We ran HSE06 on Au_{Mg} (site 2 of 2) in Mg2Cd4SeTe5 (No. 25) (1 in 4) and found that its calculated maximum gap around the Fermi energy is 1.350 eV and its calculated E_LUMO − E_HOMO is 0.000 eV.
We ran DD-RSH-CAM on CsNa2CuO2 (I4/mmm) and found that its calculated maximum gap around the Fermi energy is 5.201 eV and its calculated E_LUMO − E_HOMO is 5.201 eV.